Within r2SCAN, the H–Al complex (H_i–Al_Ga) in GaN (charge -1, Cs symmetry, local vibrational mode: the 5th highest of 6, in a phonon gap) is found to have an angle of the motion from the c axis (for the defect's Al) of 66 degrees.